compound & symmetry & case & theory & remark & surface energy σ [J m-2] \\
\hline
ordered Cd$_{0.5}$Zn$_{0.5}$Te & P3m1 & (11$\bar{2}$0) face, 6.7 Å thin film & PBE+D3 & doubtful: it includes the strain energy of another functional's geometry & 0.40 \\
YSc$_2$N$_3$ & Cmcm & (001) face, 4.7 Å thin film & MACE-MPA-0 (machine-learned potential) & - & 0.92 \\